Formula, Symmetry, Theory, Result
Be₂Al, "Fd3̄m, No. 227", r²SCAN, ρ_calc 2.40 g/cm3; E_coh 3.66 eV atom⁻¹; DOS at the Fermi level 0.278 per eV per atom
Ba₂PdAu, "P2₁/m, No. 11", r²SCAN, ρ_calc 7.45 g/cm3; formation energy ΔE_cp relative to the most competing phases 20 meV per atom; E_coh 3.57 eV atom⁻¹; DOS at the Fermi level 0.60 per eV per atom
CsPd2Si2, I4/mmm, r2SCAN+rVV10, ρ_calc 5.41 g/cm3; formation energy ΔE_cp relative to the most competing phases 159 meV per atom; E_coh 4.19 eV atom⁻¹; DOS at the Fermi level 0.43 per eV per atom
Rb₂ThF₆, "P6̄2m, No. 189", r²SCAN, ρ_calc 5.49 g/cm3; E_coh 5.27 eV atom⁻¹
TmPtAs, P63/mmc, r²SCAN, ρ_calc 12.49 g/cm3; formation energy ΔE_cp relative to the most competing phases 25 meV per atom; DOS at the Fermi level 0.21 per eV per atom
RaRh2Ge2, I4/mmm, r²SCAN, ρ_calc 8.52 g/cm3; formation energy ΔE_cp relative to the most competing phases -118 meV per atom; E_coh 4.77 eV atom⁻¹; DOS at the Fermi level 0.25 per eV per atom
LiGdPt₂P₂, "P3̄m1, No. 164", r²SCAN, ρ_calc 10.47 g/cm3; formation energy ΔE_cp relative to the most competing phases 57 meV per atom; E_coh 5.04 eV atom⁻¹; DOS at the Fermi level 0.33 per eV per atom
CaThTe₃, "C2/m, No. 12", r²SCAN, ρ_calc 5.57 g/cm3; formation energy ΔE_cp relative to the most competing phases 23 meV per atom; E_coh 4.56 eV atom⁻¹
LaIr, "Fm3̄m, No. 225", PBE, ρ_calc 10.59 g/cm3; formation energy ΔE_cp relative to the most competing phases 236 meV per atom; E_coh 6.23 eV atom⁻¹; DOS at the Fermi level 0.12 per eV per atom
SiTe, "R3m, No. 160", optB88-vdW, ρ_calc 4.91 g/cm3
AuTe₂I, "P2₁/c, No. 14", r2SCAN+rVV10, ρ_calc 7.25 g/cm3; formation energy ΔE_cp relative to the most competing phases 75 meV per atom; E_coh 2.62 eV atom⁻¹
Y₂ThCu₄, "P1̄, No. 2", r²SCAN, ρ_calc 7.76 g/cm3; formation energy ΔE_cp relative to the most competing phases 80 meV per atom; E_coh 4.39 eV atom⁻¹; DOS at the Fermi level 0.76 per eV per atom